Within r²SCAN, NaLa₂Os₃O₁₁ [Pn3̄] (along: 1 0 0) is found to have a [100] ideal tensile strength of 23.4 GPa and a tensile strain at maximum stress of 17 %. NaLa₂Ta₃O₁₁ [Pn3̄] (along: 1 0 0) was studied in r²SCAN, where its [100] ideal tensile strength equals 23.1 GPa and its tensile strain at maximum stress equals 20 %.